Relaxed structures from a DFT study of these cases:
- the reaction Cu* + NH3(g) → Cu(NH3)* at a top Cu atom (originally bonded to 3 Br) on CuBr(110)
- the reaction Cu(NH3)* + Br* → Cu vacancy + CuBr(NH3)(g) at a top Cu atom (originally bonded to 3 Br) on CuBr(110)
- the reaction Cu* + Br* → Cu vacancy + CuBr(g) at a top Cu atom (originally bonded to 3 Br) on CuBr(110)
- the reaction Cu* + Br* + NH3(g) → Cu vacancy + CuBr(NH3)(g) at a top Cu atom (originally bonded to 3 Br) on CuBr(110)
- the vacancy left by removing a top Cu atom (originally bonded to 3 Br) and 1 Br on CuBr(110)
- the etch reaction CuBr(s) + NH3(g) → CuBr(NH3)(g) of bulk CuBr (F-43m)
- a top Cu atom (originally bonded to 3 Br) carrying 1 NH3 on CuBr(110)

They can include metastable forms and reference structures, such as a clean host or a free molecule. Learned potentials proposed many of the starting structures, and made any amorphous part.

A slab (40 Br, 40 Cu, 3 H and 1 N atoms), relaxed in r2SCAN+rVV10 with the first 32 atoms held:
84
Lattice="13.7545 0 0 -4.5849 12.9679 0 0 0 27.5" pbc="T T F"
Br 12.509 0.682 6.001
Br 8.112 4.188 6
Br 3.34 7.166 6
Br -1.058 10.672 6
Br 5.654 1.017 6.257
Br 0.927 4.056 6.256
Br 10.239 7.501 6.258
Br 5.511 10.54 6.257
Cu -0.863 2.715 7.127
Cu 6.324 3.15 7.13
Cu 3.722 9.199 7.128
Cu -2.846 9.634 7.13
Cu 1.683 6.084 7.401
Cu 8.579 6.111 7.401
Cu -0.591 12.595 7.401
Cu 6.267 12.568 7.402
Cu 2.363 3.638 8.086
Cu 11.112 6.285 8.086
Cu 6.948 10.123 8.087
Cu 1.942 12.769 8.086
Cu 13.3 0.206 8.176
Br 8.934 0.932 8.152
Br 2.099 0.992 8.151
Cu 8.824 3.6 8.175
Cu 4.132 6.69 8.175
Br -0.235 7.415 8.151
Br 6.684 7.476 8.151
Cu -0.346 10.084 8.175
Br 11.373 3.94 8.522
Br 4.661 4.174 8.522
Br 2.203 10.424 8.522
Br 9.246 10.658 8.523
Cu 3.401 0.001 9.879
Cu 10.311 0.008 9.864
Cu 1.137 6.532 9.884
Cu 8.009 6.473 9.851
Br 5.682 0.839 10.238
Br 1.106 4.093 10.234
Br 10.282 7.322 10.238
Br 5.716 10.552 10.258
Br 12.566 0.834 10.373
Br 7.961 4.076 10.355
Br 3.401 7.345 10.365
Br -1.21 10.566 10.36
Cu 5.655 3.236 10.711
Cu -1.142 3.264 10.742
Cu 10.251 9.727 10.735
Cu 3.448 9.796 10.734
Br 9.123 0.713 12.064
Br 2.354 0.931 12.066
Br -0.085 7.215 12.074
Br 6.993 7.296 12.089
Cu 6.678 0.434 12.409
Cu 1.822 3.452 12.426
Br 4.384 4.261 12.448
Cu 11.131 6.831 12.424
Cu 6.386 9.654 12.422
Br 2.038 10.696 12.435
Cu 0.051 0.39 12.512
Cu 8.778 3.037 12.476
Br 11.226 4.169 12.453
Cu 4.643 6.969 12.514
Cu -0.354 9.584 12.492
Br 8.961 10.693 12.471
Cu -0.604 2.845 13.227
Cu 6.27 2.891 13.171
Cu -2.908 9.349 13.205
Cu 3.957 9.378 13.223
Cu 1.439 6.018 13.473
Cu 8.686 6.346 13.501
Cu -0.693 12.77 13.483
Cu 10.136 0.07 14.213
Br 12.47 0.838 14.401
Br 7.959 4.21 14.376
Br 3.227 7.348 14.367
Br 5.634 10.597 14.45
Br -1.222 10.662 14.417
Br 5.698 0.945 14.521
Br 1.064 3.984 14.595
Br 10.456 7.4 14.621
H 9.058 1.937 15.617
N 9.113 0.927 15.727
H 8.155 0.593 15.772
H 9.54 0.747 16.629

A slab (40 Br, 40 Cu, 3 H and 1 N atoms), relaxed in r2SCAN+rVV10 with the first 32 atoms held:
84
Lattice="13.7545 0 0 -4.5849 12.9679 0 0 0 27.5" pbc="T T F"
Br 12.509 0.682 6.001
Br 8.112 4.188 6
Br 3.34 7.166 6
Br -1.058 10.672 6
Br 5.654 1.017 6.257
Br 0.927 4.056 6.256
Br 10.239 7.501 6.258
Br 5.511 10.54 6.257
Cu -0.863 2.715 7.127
Cu 6.324 3.15 7.13
Cu 3.722 9.199 7.128
Cu -2.846 9.634 7.13
Cu 1.683 6.084 7.401
Cu 8.579 6.111 7.401
Cu -0.591 12.595 7.401
Cu 6.267 12.568 7.402
Cu 2.363 3.638 8.086
Cu 11.112 6.285 8.086
Cu 6.948 10.123 8.087
Cu 1.942 12.769 8.086
Cu 13.3 0.206 8.176
Br 8.934 0.932 8.152
Br 2.099 0.992 8.151
Cu 8.824 3.6 8.175
Cu 4.132 6.69 8.175
Br -0.235 7.415 8.151
Br 6.684 7.476 8.151
Cu -0.346 10.084 8.175
Br 11.373 3.94 8.522
Br 4.661 4.174 8.522
Br 2.203 10.424 8.522
Br 9.246 10.658 8.523
Cu 10.376 0.121 9.844
Cu 3.408 0.052 9.899
Cu 7.964 6.439 9.86
Cu 1.151 6.535 9.867
Br 1.078 4.103 10.222
Br 10.256 7.293 10.232
Br 5.722 10.628 10.244
Br 5.702 0.812 10.279
Br 12.62 0.867 10.376
Br 7.943 4.06 10.351
Br 3.392 7.362 10.364
Br -1.184 10.589 10.369
Cu 5.648 3.21 10.747
Cu -1.162 3.292 10.807
Cu 10.323 9.664 10.817
Cu 3.558 9.77 10.831
Br 9.286 0.811 12.044
Br 6.91 7.33 12.017
Br 2.302 0.975 12.054
Br -0.124 7.141 12.054
Cu 6.943 0.929 12.422
Br 4.263 4.291 12.377
Cu -1.274 9.196 12.442
Cu 6.326 9.895 12.411
Br 8.882 10.744 12.4
Cu 1.586 3.446 12.457
Br 11.145 4.22 12.451
Cu 11.1 6.817 12.462
Cu 4.582 6.879 12.535
Br 2.065 10.58 12.495
Cu 0.035 0.557 12.627
Cu 8.658 3.043 12.566
Cu 6.162 3.155 13.285
Cu 10.133 9 13.329
Cu -0.791 2.882 13.354
Cu 4.042 9.391 13.38
Cu 1.369 6.013 13.548
Cu 8.64 6.682 13.466
Cu -0.893 12.688 13.546
Cu 3.453 11.869 13.781
Br 5.532 1.009 14.348
Br -1.438 10.573 14.336
Br 12.361 0.833 14.434
Br 7.906 4.392 14.358
Br 3.183 7.289 14.399
Br 0.96 3.984 14.657
Br 5.952 9.898 14.71
Br 10.485 7.208 14.812
H 9.884 0.046 14.956
N 4.337 12.81 15.232
H 8.475 0.726 15.46
H 4.386 12.255 16.081

A slab (40 Br, 40 Cu, 3 H and 1 N atoms), relaxed in r2SCAN+rVV10 with the first 32 atoms held:
84
Lattice="13.7545 0 0 -4.5849 12.9679 0 0 0 27.5" pbc="T T F"
Br 12.509 0.682 6.001
Br 8.112 4.188 6
Br 3.34 7.166 6
Br -1.058 10.672 6
Br 5.654 1.017 6.257
Br 0.927 4.056 6.256
Br 10.239 7.501 6.258
Br 5.511 10.54 6.257
Cu -0.863 2.715 7.127
Cu 6.324 3.15 7.13
Cu 3.722 9.199 7.128
Cu -2.846 9.634 7.13
Cu 1.683 6.084 7.401
Cu 8.579 6.111 7.401
Cu -0.591 12.595 7.401
Cu 6.267 12.568 7.402
Cu 2.363 3.638 8.086
Cu 11.112 6.285 8.086
Cu 6.948 10.123 8.087
Cu 1.942 12.769 8.086
Cu 13.3 0.206 8.176
Br 8.934 0.932 8.152
Br 2.099 0.992 8.151
Cu 8.824 3.6 8.175
Cu 4.132 6.69 8.175
Br -0.235 7.415 8.151
Br 6.684 7.476 8.151
Cu -0.346 10.084 8.175
Br 11.373 3.94 8.522
Br 4.661 4.174 8.522
Br 2.203 10.424 8.522
Br 9.246 10.658 8.523
Cu 7.946 6.374 9.835
Cu 3.389 0.049 9.908
Cu 10.308 0.096 9.905
Cu 1.12 6.519 9.88
Br 1.132 4.085 10.237
Br 10.23 7.284 10.21
Br 5.701 10.576 10.217
Br 5.68 0.799 10.273
Br 12.587 0.868 10.381
Br 8.017 4.008 10.39
Br 3.367 7.349 10.353
Br -1.183 10.584 10.369
Cu -3.419 9.68 10.623
Cu 5.708 3.187 10.701
Cu -1.134 3.328 10.716
Cu 3.508 9.764 10.864
Br 6.942 7.245 12.047
Br 2.192 0.904 12.067
Br -0.121 7.201 12.09
Br 9.219 0.558 12.15
Cu 5.974 9.506 12.345
Cu 6.844 0.575 12.447
Cu 1.982 3.464 12.41
Br 11.243 4.246 12.437
Br 4.374 4.301 12.356
Cu 11.104 6.795 12.384
Br 8.937 10.528 12.368
Cu 8.48 2.719 12.546
Cu 4.598 7.096 12.543
Cu -0.317 9.597 12.495
Br 1.984 10.681 12.46
Cu 9.094 12.935 12.535
Cu -2.839 9.278 13.075
Cu 6.07 2.886 13.254
Cu -0.397 3.657 13.255
Cu 1.206 5.744 13.426
Cu 3.736 9.355 13.449
Cu 8.599 6.279 13.494
Cu -0.901 12.782 13.517
Br 12.391 1.252 14.131
Br 7.913 4.15 14.326
Br 3.036 7.204 14.321
Br -1.311 10.627 14.432
Br 5.573 0.869 14.46
Br 5.638 10.358 14.502
Br 10.361 7.396 14.58
Br 1.404 3.789 14.754
Cu 8.47 12.231 14.91
H 8.257 9.896 15.535
H 9.848 10.292 15.593
N 8.913 10.618 15.832
H 8.858 10.68 16.844

A slab (40 Br, 40 Cu, 3 H and 1 N atoms), relaxed in r2SCAN+rVV10 with the first 32 atoms held:
84
Lattice="13.7545 0 0 -4.5849 12.9679 0 0 0 27.5" pbc="T T F"
Br 12.509 0.682 6.001
Br 8.112 4.188 6
Br 3.34 7.166 6
Br -1.058 10.672 6
Br 5.654 1.017 6.257
Br 0.927 4.056 6.256
Br 10.239 7.501 6.258
Br 5.511 10.54 6.257
Cu -0.863 2.715 7.127
Cu 6.324 3.15 7.13
Cu 3.722 9.199 7.128
Cu -2.846 9.634 7.13
Cu 1.683 6.084 7.401
Cu 8.579 6.111 7.401
Cu -0.591 12.595 7.401
Cu 6.267 12.568 7.402
Cu 2.363 3.638 8.086
Cu 11.112 6.285 8.086
Cu 6.948 10.123 8.087
Cu 1.942 12.769 8.086
Cu 13.3 0.206 8.176
Br 8.934 0.932 8.152
Br 2.099 0.992 8.151
Cu 8.824 3.6 8.175
Cu 4.132 6.69 8.175
Br -0.235 7.415 8.151
Br 6.684 7.476 8.151
Cu -0.346 10.084 8.175
Br 11.373 3.94 8.522
Br 4.661 4.174 8.522
Br 2.203 10.424 8.522
Br 9.246 10.658 8.523
Cu 7.964 6.38 9.831
Cu 3.44 0.033 9.86
Cu 10.213 0.023 9.931
Cu 1.107 6.52 9.892
Br 1.104 4.087 10.235
Br 10.243 7.289 10.222
Br 5.692 10.54 10.227
Br 5.706 0.814 10.273
Br 12.533 0.827 10.368
Br 7.998 4.011 10.381
Br 3.358 7.34 10.35
Br -1.158 10.593 10.375
Cu -3.381 9.693 10.605
Cu 5.677 3.208 10.724
Cu -1.142 3.25 10.76
Cu 3.492 9.751 10.88
Br 2.316 0.951 12.039
Br 6.946 7.224 12.042
Br -0.13 7.203 12.094
Br 9.222 0.575 12.178
Br 8.891 10.524 12.31
Cu 1.927 3.503 12.436
Br 11.219 4.231 12.444
Br 4.341 4.308 12.378
Cu 11.086 6.774 12.41
Cu 6.074 9.499 12.387
Cu 6.842 0.582 12.46
Cu 8.477 2.749 12.538
Cu 4.607 7.22 12.533
Cu -0.346 9.578 12.524
Br 1.973 10.691 12.46
Cu -0.007 0.946 12.551
Cu -2.922 9.282 13.085
Cu -0.463 3.382 13.241
Cu 6.054 2.901 13.26
Cu 1.288 5.872 13.457
Cu 8.603 6.273 13.51
Cu 3.787 9.47 13.455
Cu -0.868 12.775 13.565
Cu 8.617 11.993 14.221
Br 7.893 4.153 14.339
Br 3.097 7.299 14.347
Br 12.362 1.179 14.405
Br -1.354 10.63 14.424
Br 5.596 0.88 14.486
Br 5.685 10.441 14.5
Br 10.351 7.402 14.598
Br 1.303 3.904 14.743
H 8.708 9.804 15.497
N 8.925 10.758 15.775
H 9.886 10.758 16.105
H 8.326 10.978 16.563

A molecule (1 Br, 1 Cu, 3 H and 1 N atoms), relaxed in r2SCAN+rVV10:
6
pbc="F F F"
Cu 0.007 0.942 0.553
Br 0.02 2.816 1.651
N -0.005 -0.697 -0.409
H 0.566 -1.403 0.047
H 0.356 -0.582 -1.351
H -0.943 -1.077 -0.491
